Simulation summary

non-crystalline SiBCN with 8 atom % H (represented by Si28B24N54C8H10), reaction B-C + NH3 → B-NH2 + H-C of one molecule with one B-C bond, at one 1.72 Å bond picked for a low transition state, with the attacked B bonded to 1 N and 2 C, and the leaving C to 4 B at angles of 87°, 109° and 119° to the bond, in the product
functional: r2SCAN+rVV10
remark: the glass is a bond-switching model
separation between the B under attack and the departing C: 2.93 Å
r(B_attacked–N_molecule): 1.41 Å
distance d(N–H) between the molecule's N and the H being transferred: 2.22 Å
d(C_leaving–H_transferred): 1.11 Å